Calculated properties

Task: estimate the ΔSCF r2SCAN with Berry-phase dipoles result for OV⁰ in 3C-SiC with side C+C+C at (−1.2, −1.2, −1.2)% strain.
Answer: linear Stark dipole along the z axis -0.678 D

Task: estimate the ΔSCF r2SCAN with Berry-phase dipoles result for NV in diamond (charge state −1, cap: Ge, strain: (+2, +2, +2)%).
Answer: linear Stark dipole along the z axis 1.77 D